DFT results

## cubic Mg4Te3SO16 [P-43m]
GGA-PBEsol results
median energy of the optical transitions: 8.959 eV

## monoclinic ScCu4In3O8 [P2/m], neutral missing In atom (site 2 of 3), 32 atoms per supercell, pure elements as reference
r2SCAN meta-GGA results
defect formation energy: 6.44 eV